Simulation summary

crystal & symmetry & case & method & remark & result \\
\hline
CrAs₂ & Cmc2₁ & (010) surface, 5.7 Å thin film & PBEsol+DMFT & - & largest screened d-shell local moment in the paramagnetic phase 2.911 Bohr magnetons; largest unscreened (instantaneous) d-shell local moment 3.308 Bohr magnetons \\
AlW₂V₃ & P4/mmm & neutral vanadium on the aluminum site, 24-atom supercell, elemental reference states & vdW-DF3-opt1 & doubtful: it includes the strain energy of another functional's geometry & defect formation enthalpy ΔH_f 0.58 eV \\
Ni₂CaP₂O₈ & R3̄ & V(O)[0] (3-fold site), 52-atom supercell, elemental reference states & hybrid DFT (HSE06) & doubtful: it includes the strain energy of another functional's geometry & defect formation enthalpy ΔH_f 4.35 eV \\
SnCoNa₂O₄ & P2/m & Cl(O) (3-fold site), 1-in-16 replacement & DFT-PBEsol & - & net spin magnetization integrated over the cell 11.06 Bohr magnetons; largest single-site spin moment (m_max) 2.434 Bohr magnetons \\